Simulation summary

formula & symmetry & system & functional & remark & result \\
\hline
zinc-blende BP & F-43m & Y on B's site, charge +2, Y relaxed off the site, no free-carrier scattering, 1e20 defects/cm³ & r²SCAN + T-matrix and Boltzmann transport & this method missed its lab check on dopants that give free carriers; rough, as its electronic state depends on the k-points; rough, as an atom is too loosely held to be harmonic; sensitive to a small gap between the defect's levels; its structure depends on the supercell's size & mean phonon-defect scattering rate τ⁻¹ at 1.5 THz from the mass perturbation V_M alone 0.25 ns⁻¹; mean phonon-defect scattering rate τ⁻¹ at 2 THz from the mass perturbation V_M alone 0.91 ns⁻¹; mean phonon-defect scattering rate τ⁻¹ at 3 THz from the mass perturbation V_M alone 7.4 ns⁻¹; mean phonon-defect scattering rate τ⁻¹ at 4 THz from the mass perturbation V_M alone 58 ns⁻¹; mean phonon-defect scattering rate τ⁻¹ at 6 THz from the mass perturbation V_M alone 210 ns⁻¹; mean phonon-defect scattering rate τ⁻¹ at 8 THz from the mass perturbation V_M alone 81 ns⁻¹ \\
indium gallium zinc oxide & R3m, #160 & Mn dopant on an In site, ordered model, q = +1, spin moment 3 μ_B, without phonon-carrier scattering, n_def = 1×10²⁰ cm⁻³ & PBEsol (partly with r²SCAN force constants) + T-matrix and Boltzmann transport & the same calculation in r2SCAN missed its lab check on dopants that give free carriers; leaves out scattering by the defect's spin or reorientation; the change in the bonds probably reaches beyond the atoms calculated; the real, disordered material conducts heat much less well & mean phonon-defect scattering rate τ⁻¹ at 0.5 THz from the mass perturbation V_M alone 0.0047 ns⁻¹; mean phonon-defect scattering rate τ⁻¹ at 1 THz from the mass perturbation V_M alone 0.071 ns⁻¹; mean phonon-defect scattering rate τ⁻¹ at 1.5 THz from the mass perturbation V_M alone 0.36 ns⁻¹; mean phonon-defect scattering rate τ⁻¹ at 2 THz from the mass perturbation V_M alone 0.83 ns⁻¹; mean phonon-defect scattering rate τ⁻¹ at 3 THz from the mass perturbation V_M alone 11 ns⁻¹; mean phonon-defect scattering rate τ⁻¹ at 4 THz from the mass perturbation V_M alone 17 ns⁻¹ \\
ZB gallium arsenide & - & Au dopant on a Ga site, defect conc. 1E20/cm³, zero charge, 2 unpaired e⁻ & r²SCAN + T-matrix and Boltzmann transport & this method missed its lab check; leaves out scattering by the defect's spin or reorientation; rough, as its electronic state depends on the k-points; sensitive to a small gap between the defect's levels & mean phonon-defect scattering rate τ⁻¹ at 0.5 THz from the mass perturbation V_M alone 0.040 ns⁻¹; mean phonon-defect scattering rate τ⁻¹ at 1 THz from the mass perturbation V_M alone 1.1 ns⁻¹; mean phonon-defect scattering rate τ⁻¹ at 1.5 THz from the mass perturbation V_M alone 24 ns⁻¹; mean phonon-defect scattering rate τ⁻¹ at 2 THz from the mass perturbation V_M alone 63 ns⁻¹; mean phonon-defect scattering rate τ⁻¹ at 3 THz from the mass perturbation V_M alone 25 ns⁻¹; mean phonon-defect scattering rate τ⁻¹ at 4 THz from the mass perturbation V_M alone 9.1 ns⁻¹ \\
B3 aluminum antimonide & - & Ta dopant on an Al site, defect conc. 1E20/cm³, zero charge, 2 unpaired e⁻ & r²SCAN + T-matrix and Boltzmann transport & this method missed its lab check; leaves out scattering by the defect's spin or reorientation & mean phonon-defect scattering rate τ⁻¹ at 0.5 THz from the mass perturbation V_M alone 0.12 ns⁻¹; mean phonon-defect scattering rate τ⁻¹ at 1 THz from the mass perturbation V_M alone 4.3 ns⁻¹; mean phonon-defect scattering rate τ⁻¹ at 1.5 THz from the mass perturbation V_M alone 99 ns⁻¹; mean phonon-defect scattering rate τ⁻¹ at 2 THz from the mass perturbation V_M alone 44 ns⁻¹; mean phonon-defect scattering rate τ⁻¹ at 3 THz from the mass perturbation V_M alone 26 ns⁻¹ \\